Computed values

(110)-oriented zinc-blende ZnS surface [#216], 15.1 Å film
functional: LDA
remark: doubtful: it includes the strain energy of another functional's geometry
surface energy σ: 0.7 J m-2

(11-20)-oriented FeTaN2 surface [#187], 4.4 Å film
functional: MACE-MPA-0 (machine-learned potential)
surface energy σ: 1.6 J m-2

(11-20)-oriented LiScS2 surface [#187], 13.0 Å film
functional: PBEsol
surface energy σ: 0.4 J m-2

(110)-oriented ordered Hf0.5Ti0.5O2 surface [#109], 4.7 Å film
functional: SCAN
remark: doubtful: it includes the strain energy of another functional's geometry
surface energy σ: 1.1 J m-2

(11-20)-oriented ordered Sc0.5Al0.5N surface [#166], 4.6 Å film
functional: PET-MAD-S 1.6 (machine-learned potential)
surface energy σ: 3.3 J m-2

(010)-oriented HfSiO4 surface [#65], 9.7 Å film
functional: BLYP
remark: doubtful: it includes the strain energy of another functional's geometry
surface energy σ: 1.3 J m-2

(001)-oriented YNbO4 surface [#13], 10.6 Å film
functional: LDA
remark: doubtful: it includes the strain energy of another functional's geometry
surface energy σ: 1.4 J m-2

(100)-oriented Al2Cu surface [#12], 8.0 Å film
functional: PBEsol
surface energy σ: 1.2 J m-2

(010)-oriented CrFeAs2 surface [#26], 6.0 Å film
functional: PBEsol
surface energy σ: 2.0 J m-2

(110)-oriented InGa2As3 surface [#36], 8.0 Å film
functional: PET-OMAD-S (machine-learned potential)
surface energy σ: 0.5 J m-2

Sb2SeTe2 [Cm], (010) surface, 8.4 Å film
functional: PBE
surface energy σ: 0.2 J m-2

(11-20)-oriented NiSnAs2 surface [#160], 6.0 Å film
functional: PBE
surface energy σ: 0.5 J m-2

GeBiTe2 [P2/m], (110) surface, 9.2 Å film
functional: PET-MAD-S 1.6 (machine-learned potential)
surface energy σ: 0.1 J m-2

(11-20)-oriented Co3ZnSi5 surface [#156], 7.6 Å film
functional: PBE
surface energy σ: 1.5 J m-2

(110)-oriented RuNiSi2 surface [#123], 6.2 Å film
functional: PBE
remark: doubtful: it includes the strain energy of another functional's geometry
surface energy σ: 1.0 J m-2

Ga3AlP3As [Cm], (010) surface, 7.9 Å film
functional: PET-OMAD-S (machine-learned potential)
surface energy σ: 0.8 J m-2

rock-salt LaSe [Fm-3m], (110) surface, 6.3 Å film
functional: MACE-MPA-0 (machine-learned potential)
surface energy σ: 0.8 J m-2

(001)-oriented monoclinic wolframite ScNbO4 surface, 5.1 Å film
functional: PBEsol
surface energy σ: 1.2 J m-2

monoclinic InGaO3 [C2/m], (100) surface, 12.7 Å film
functional: PBE
remark: doubtful: it includes the strain energy of another functional's geometry
surface energy σ: 0.4 J m-2

(001)-oriented rutile MoO2 surface [#136], 6.4 Å film
functional: MACE-MPA-0 (machine-learned potential)
remark: doubtful: the cells may differ in a second way, such as a distortion that only some of them made, so their differences needn't come from the stated change
surface energy σ: 1.5 J m-2

(111)-oriented AuCu3-type YIn3 surface, 10.5 Å film
functional: r2SCAN+rVV10
remark: doubtful: it includes the strain energy of another functional's geometry
surface energy σ: 0.9 J m-2

(100)-oriented HInO2 surface [#31], 8.2 Å film
functional: PBE
remark: doubtful: it includes the strain energy of another functional's geometry
surface energy σ: 1.1 J m-2

β-Si3N4 [P63/m], (0001) surface, 4.4 Å film
functional: LDA
remark: doubtful: it includes the strain energy of another functional's geometry
surface energy σ: 3.3 J m-2
experiment: Si3N4 (phase not stated): mean surface energy = 1.8 J/m² (clean powder)

SrZn2Sb2 [P-3m1], (10-11) surface, 6.9 Å film
functional: r2SCAN+D4
remark: doubtful: it includes the strain energy of another functional's geometry
surface energy σ: 0.7 J m-2